Within r²SCAN+rVV10, cubic ordered In0.875Al0.125P (F-43m) is found to have a nearest-neighbour bond length d(Al–P) of 2.41 Å and a nearest-neighbour bond length d(In–P) of 2.52 Å.